{"compound": "clean tungsten (110) surface", "system": "reaction Mo(C6H6)2 → C12H11Mo* + H* (by C-H scission) at a full inhibitor layer of aniline (bound by aniline → C6H6N* + ½ H2; 2.0 per nm²), less one molecule per cell,, 1.48 nm² supercell, gas pressure 10 Pa", "method": "transition-state theory on optB88-vdW//r²SCAN+rVV10", "remark": "not checked against measurements; an unconfirmed saddle; with estimated vibrations", "Arrhenius activation energy of the reaction from the adsorbed state at 250 °C [eV]": 0.19, "log10 of the rate constant from the adsorbed state in s⁻¹ at 250 °C": 11.3, "lg(k_rev/s⁻¹), T = 250 °C": 4.3}
{"compound": "amorphous phase of In-Ga-Zn-O with 3:1:2 cation stoichiometry", "system": "Zn atom (bonded to 4 O; 3.84 Å from the defect) at an O vacancy (charge 0; the missing O was bonded to 1 In, 1 Ga and 2 Zn; nearest metals Ga at 1.7 Å, In at 1.9 Å, Zn at 2.4 Å, Zn at 2.9 Å and Zn at 2.9 Å)", "method": "LAK on r²SCAN geometries", "remark": "such values missed their lab check; a learned potential made the glass; includes a lasting rearrangement of the glass", "QCC C_Q for Zn-67 [MHz]": 23.0}
{"compound": "isolated neutral Co–Sb diatomic system", "system": "lowest state found, E(AB) − E(A) − E(B)", "method": "scalar-relativistic LDA", "remark": "not checked against measurements", "interaction potential at an internuclear distance of 0.3 Å [eV]": 8578.8, "interaction potential at an internuclear distance of 0.35 Å [eV]": 5782.7, "interaction potential at an internuclear distance of 0.4 Å [eV]": 4032.8, "interaction potential at an internuclear distance of 0.45 Å [eV]": 2907.5, "interaction potential at an internuclear distance of 0.5 Å [eV]": 2087.4, "interaction potential at an internuclear distance of 0.6 Å [eV]": 1107.2}
{"compound": "the reaction SiC* → C* + Si* on Si-terminated C54-TiSi2(111)", "method": "harmonic transition-state theory on r²SCAN+rVV10//rev-vdW-DF2", "remark": "the same calculation in rev-vdW-DF2 missed its lab check on barriers; the surface itself rearranges", "log10 of the reverse rate coefficient in s⁻¹ per surface site at 300 °C, for unit coverages of the reacting species": 6.1}